| formula | system | theory | remark | result |
|---|---|---|---|---|
| dissociative electron capture by gaseous AsOF3 to give AsOF2⁻ and atomic fluorine | - | B2GP-PLYP-D3(BJ)//ωB97X-D3(BJ) | not checked against measurements | 0 K thermochemical threshold energy 0.24 eV |
| α-cristobalite SiO2(101) with 4.9 single silanols per nm² | etch step (*O)3Si(OH) + H3PO4(g) → (*O)2Si(OH)(OPO(OH)2) + *OH (H3PO4 breaking the Si-O back bond), 1.63 nm² cell | HSE06-D3(BJ)//r2SCAN+rVV10 with a ωB97M-V cluster correction | r2SCAN+rVV10 missed its lab check on barriers | activation energy from the adsorbed state 1.30 eV; E_TS (relative to separated reactants) -0.04 eV; E_a,rev 0.09 eV; overall activation energy (maximum energy increase from any state to any subsequent state) 1.30 eV |